At the PBE0-D3(BJ)//ωB97X-D3(BJ) level, dissociative electron capture by gaseous GeBrI2 to give GeBrI⁻ and atomic iodine (remark: not checked against measurements) shows a thermochemical threshold energy at 0 K of -0.65 eV. According to r2SCAN+rVV10, a shorted capacitor of wurtzite Al0.67Sc0.33N (0001) on Ti-ended TiN(111) and under Ru(0001) (8 cation planes thick, ordered alloy with zigzag chains of the rarer cation, rock-salt TiN and hcp Ru strained to fit the film, abrupt single-domain model, polarized toward the top interface, planes counted from the interface that the polarization points away from) (remark: not checked against measurements; the bottom electrode is strained by up to 5.6%) has an out-of-plane polar cation-anion offset in cation plane 7 of 0.54 Å and an out-of-plane polar cation-anion offset in cation plane 8 of 0.57 Å. According to rev-vdW-DF2, splitting of chemisorbed PF3 into adsorbed PF2 and a fluorine adatom on Si-terminated CoSi2(111) has a F-P distance in the transition state (breaking bond) of 1.92 Å, a magnitude of the transition state's imaginary frequency (rigid slab) of 256 cm-1, a net Bader charge on the adsorbate in the transition state of -0.55 e and a zero-point correction to the forward barrier of -0.04 eV. At the DFT-r2SCAN level, LaCuSi in P63/mmc (r2SCAN structure) shows a product ρλ of resistivity and mean free path (constant mean free path, along a) of 31.5 ×10⁻¹⁶ Ω m², a product ρλ of resistivity and mean free path (constant mean free path, along c) of 73.7 ×10⁻¹⁶ Ω m² and a product ρλ of resistivity and mean free path (constant mean free path, from the conductivity's mean over directions) of 38.9 ×10⁻¹⁶ Ω m². At the ωB97X-D3(BJ) level, gaseous Hf(NH2)(NMe2)3⁻ (doublet, anion of: amidotris(dimethylamido)hafnium) (remark: the ion is at best metastable) shows a shortest Hf-N distance (center to ligand) of 2.094 Å, a longest Hf-N distance (center to ligand) of 2.130 Å, a smallest N-Hf-N angle of 94 degrees and a largest N-Hf-N angle of 161 degrees. At the DD-PBE0 on HSE06 geometries level, Pt on Ga's site in wurtzite GaN in P63mc (charge 0, spin 3/2, about C3v symmetry, nucleus: Ga with 4 N at 1.94 to 1.95 Å, 6.38 Å from the atom with the most spin, mean of 6 alike) (remark: the isotropic part lacks core polarization) shows an isotropic ⁶⁹Ga hyperfine coupling a of 1.54 MHz and an axial ⁶⁹Ga hyperfine coupling b (A∥ = a + 2b) of 0.22 MHz. At the BEEF-vdW on rescaled rev-vdW-DF2 geometries level, outward migration of hydrogen at Pt(111) (2.1 hydrogen atoms per square nanometer, reaching the best surface site from the best buried site no deeper than 2.15 Å) shows an overall barrier (without zero-point energy) of 0.09 eV. At the DFT-r2SCAN level, an O atom (bonded to 2 Ga and 2 Zn; 3.91 Å from the defect) at an O vacancy holding one H (charge +1; as H on metal; the missing O was bonded to 2 Ga and 1 Zn; nearest metals Ga at 1.8 Å, Zn at 2.0 Å, Ga at 2.8 Å, Zn at 3.2 Å and In at 3.3 Å) in InGaZnO4 in the amorphous phase (remark: such values missed their lab check; a learned potential made the glass; the sign means little, as η is near 1) shows a quadrupole coupling C_Q of ¹⁷O of -1.40 MHz and a field-gradient asymmetry η of 0.96. At the DD-r2SCAN level, substitutional cobalt on the aluminum site (Co_Al) in zinc blende AlAs in #216 (net magnetization 2 μB (q = 0), 3 μB (q = -1)) (remark: the carrier changes its orbital on the way; from an extrapolated curve; such barriers missed their lab check, and real ones can be far lower) shows a classical capture barrier from the configuration-coordinate curves (hole capture at charge -1) of 0.17 eV. At the r2SCAN on r2SCAN+rVV10 geometries level, wurtzite AlN with a nitrogen vacancy at a 180° domain wall on the (21-30) plane (+2% biaxial basal-plane strain, IDB* whose step shifts kinks spaced 2½ cells apart, defect in charge state +1, 82 Å² of boundary per defect) (remark: not checked against measurements; uncorrected for its images' field, which can attract the wall) shows a binding energy to the wall (positive if they attract) of 0.186 eV and a size of its energy difference between the two domains of 0.000 eV. At the PBE0-D3(BJ) on r2SCAN+rVV10 geometries level, one HF molecule in amorphous Si36N22C28H54 (SiCN:H, [H] = 39 at.%) (diffusion bottleneck in a single cell, its center 2.02 Å from the closest atom of the guest-free glass, closest contact d(H···H) = 1.86 Å) (remark: not checked against measurements; the glass is a bond-switching model; for the intact gas, which may also react with the glass; a lower path may be missing) shows a barrier to permeation (highest point of the easiest path through the glass, relative to the free gas) of -0.13 eV and a barrier to diffusion (highest point of the easiest path through the glass, relative to the lowest site) of 0.50 eV. At the DFT-r2SCAN level, the Si-terminated fluorite CoSi2(111) / CsCl-type RhAl(110) junction (listed from the bottom up, strained by up to 2%, each crystal's close-packed rows turned from the last one's by 9°) (remark: an idealized interface) shows a net Bader charge per area of the lower CoSi2 of -1.2 e/nm² and a net Bader charge per area of the upper RhAl of 1.2 e/nm². At the PBE0-D3(BJ)//ωB97X-D3(BJ) level, dissociative electron capture by gaseous SiH3O to give SiH3⁻ and atomic oxygen (parent molecule: siloxy radical) (remark: not checked against measurements) shows a thermochemical threshold energy at 0 K of 3.16 eV. According to HISS, substitutional chromium on the hafnium site (Cr_Hf) in monoclinic HfO2 in #14 (net magnetization 2 μB (q = 0), 3 μB (q = -1)) (remark: such values missed their lab check) has a relaxation energy (charge 0, from the geometry of charge -1) of 1.14 eV, a Huang Rhys factor (charge 0, from the geometry of charge -1) of 23, an effective phonon energy (charge 0, along the 0/-1 configuration coordinate) of 44 meV, a relaxation energy (charge -1, from the geometry of charge 0) of 1.36 eV, a Huang Rhys factor (charge -1, from the geometry of charge 0) of 29 and an effective phonon energy (charge -1, along the 0/-1 configuration coordinate) of 43 meV. According to HSE06 (partly with r2SCAN force constants) + T-matrix and Boltzmann transport, substitutional lithium on the indium site (Li_In) in bixbyite In2O3 (C2 site of the In sublattice, net charge -2, 1x10^20 defects per cm^3, ignoring scattering by free electrons and holes) (remark: the same calculation in r2SCAN missed its lab check on dopants that give free carriers; the defect's scattering is probably a little low; the change in the bonds probably reaches beyond the atoms calculated; rough, as an atom is too loosely held to be harmonic) has a mean phonon-defect scattering rate from the force-constant change alone (0.5 THz) of 0.23 ns⁻¹, a mean phonon-defect scattering rate from the force-constant change alone (1 THz) of 150 ns⁻¹, a mean phonon-defect scattering rate from the force-constant change alone (1.5 THz) of 49 ns⁻¹, a mean phonon-defect scattering rate from the force-constant change alone (2 THz) of 50 ns⁻¹, a mean phonon-defect scattering rate from the force-constant change alone (3 THz) of 42 ns⁻¹ and a mean phonon-defect scattering rate from the force-constant change alone (4 THz) of 78 ns⁻¹. At the r2SCAN+rVV10 level, Mo(CO)6 adsorbed on a full inhibitor layer of C6H6 (bound by C6H6 → C6H5* + ½ H2; 2.6 per nm²) on bare Mo(110) surface (1.54 nm² supercell) (remark: not checked against measurements; it binds more strongly between the inhibitors) shows a molecular adsorption energy (negative if bound) of -0.57 eV. According to DFT-PBEsol, a single Fe adatom on monolayer MoS2 (remark: the same calculation in r2SCAN+rVV10 missed its lab check on metal adatoms) has an adsorption energy from the free atom (negative if bound) of -2.873 eV. According to DFT-PBEsol, ZrO2:(La,Nb) in the polar Pca2₁ phase, on 6.25% and 6.25% of cation sites respectively (stress-free, one SQS (Zr28La2Nb2O64), homogeneous switching, polar layers become spacers and spacers become polar) (remark: not checked against measurements) has a switching barrier of 26.4 meV per formula unit, an energy of the reversed state relative to the start, with the dopants left in place of -2.6 meV per formula unit and a spontaneous polarization (half the charge switched along c) of 52.3 μC/cm². According to RPBE, In on Cu's site in Cu in Fm-3m (remark: the same calculation in PBEsol missed its lab check) has a relaxation volume of 10.6 Å³, a slope of the formation energy with tensile biaxial strain in the (111) plane of -108 meV/% and a slope of the formation energy with tensile strain under uniaxial stress along [100] of -15 meV/%. According to B2GP-PLYP-D3(BJ)//ωB97X-D3(BJ), the gas-phase dissociative electron attachment e⁻ + GeH2(NHMe2) → GeH(NHMe2) + H⁻ (remark: not checked against measurements) has a thermochemical threshold energy at 0 K of 2.45 eV. At the scalar-relativistic LDA level, an isolated pair of neutral Ne and Pt atoms (lowest electronic state found, head-on collision, by centre-of-mass energy) (remark: not checked against measurements) shows a distance of closest approach (at 300 eV) of 0.738 Å, a distance of closest approach (at 1000 eV) of 0.523 Å and a distance of closest approach (at 3000 eV) of 0.3582 Å. At the r2SCAN+rVV10//rev-vdW-DF2 level, the reaction of adsorbed RuCl2 with adsorbed H to form adsorbed RuCl and adsorbed HCl on the (110) surface of CsCl-structured RuSi terminated by both Ru and Si (remark: this method puts whole depositions too far uphill) shows a reaction energy (each species adsorbed separately) of 1.40 eV. According to ωB97M-V//ωB97X-D3(BJ), gaseous PbF2 (name: lead difluoride) (remark: not checked against measurements) has a vertical ionization energy of 11.65 eV, an adiabatic ionization energy of 11.43 eV, a vertical electron affinity of 1.11 eV, an adiabatic electron affinity of 1.27 eV and an anion vertical detachment energy of 1.43 eV. At the optB88-vdW on rev-vdW-DF2 geometries level, an ordered monolayer of the alkene C8H8 (Ge-H* + R-CH=CH2 → Ge-CH2CH2R*, R = phenyl) on Ge(100)-(2×1):H with one H per dimer Ge (3.13 molecules/nm², 2 per cell) (remark: not checked against measurements) shows a reaction energy per molecule (from the uncoated surface and the gas, negative if favourable) of -1.61 eV. According to DFT-HSE06, Ag on Si's site in diamond cubic Si in Fd-3m (charge 0, spin 1/2, about Cs symmetry, nucleus: Si with 3 Si at 2.33 to 2.35 Å and 1 Ag at 2.47 Å, with the most spin, mean of 2 alike) (remark: not the lowest state that a search found; not HSE06's ground state; may be spin-contaminated; sensitive to the k-mesh; rough, as it's sensitive to the k-mesh; the isotropic part lacks core polarization) has an isotropic ²⁹Si hyperfine coupling a of -112 MHz and an axial ²⁹Si hyperfine coupling b (A∥ = a + 2b) of -32.3 MHz. According to r2SCAN+rVV10, polar orthorhombic (Pca21) ZrO2 with Ba on 3.12% of the cation sites and compensating vacancies on 1.56% of the O sites ((001) film at +1% biaxial strain, one quasi-random Zr31BaO63 cell, lowest unconstrained path found for polarization reversal in 32 formula units) has a volume per cation site (at the transition state) of 34.98 Å³ and a theoretical band gap (at the transition state) of 4.04 eV. According to CCSD(T)//ωB97X-D3(BJ), gaseous TiCpF (name: (cyclopentadienyl)fluorotitanium) (remark: not checked against measurements) has a vertical ionization energy of 6.61 eV, an adiabatic ionization energy of 6.46 eV and a vertical electron affinity of 0.35 eV. According to transition-state theory on r2SCAN+rVV10, the reaction O-H* + Ru(tmm)(CO)3 → O-Ru(CO)3(tmm·H)* (Ru(tmm)(CO)3 = tricarbonyl(trimethylenemethane)ruthenium) at a full inhibitor layer of butylphosphonic acid (bound by BuPO3H2 + OH* → PC4H10O3* + H2O; 3.4 per nm²) on a-SiO2 slab with 4.1 surface OH per nm² (supercell area 1.45 nm², p_gas = 10 Pa) (remark: not checked against measurements; a structure isn't fully relaxed; from a constrained structure, not a true saddle; one patch of a glass that a learned potential made; the final products' energy is unknown; the slab has a lower form; with estimated vibrations) has a log10 of the net rate per site in s⁻¹, ignoring competing reactions (150 °C) of -36.6, a log10 of the net rate per site in s⁻¹, ignoring competing reactions (250 °C) of -30.0 and a log10 of the net rate per site in s⁻¹, ignoring competing reactions (350 °C) of -25.4. At the DFT (LDA) level, the perovskite polymorph of CaTiO3 ((001) film clamped to the lattice of SrMoO3, space group Pmn21, pseudocubic axes a ≤ b) (remark: the same calculation in r2SCAN+rVV10 missed its lab check; the cell is polar, so this may be a frozen ferroelectric's response; r2SCAN+rVV10 missed a lab check of how strain shifts anatase's soft mode) shows a soft-mode frequency along a of 222 cm-1, a soft-mode frequency along b of 222 cm-1, a soft-mode frequency along c of 155 cm-1, a soft-mode share of the ionic permittivity along a of 0.22, a soft-mode share of the ionic permittivity along b of 0.22 and a soft-mode share of the ionic permittivity along c of 0.14. According to DFT-r2SCAN, tin interstitial in amorphous Al2O3 (q = +4, midgap Fermi level, mean over the most stable site in each supercell) (remark: not checked against measurements; a learned potential made the glass) has a solution energy (against bulk Sn) of 4.35 eV and a solution energy (against a free Sn atom) of 1.22 eV. According to CCSD(T)//ωB97X-D3(BJ), the gas-phase dissociation BFBr → BF + Br (remark: not checked against measurements) has a bond dissociation energy at 0 K of 1.92 eV. According to DFT-r2SCAN, migration of the lithium interstitial in corundum (Al2O3) (path: the lowest for long-range travel within one plane, charge +1) (remark: not checked against measurements) has a migration barrier of 2.58 eV.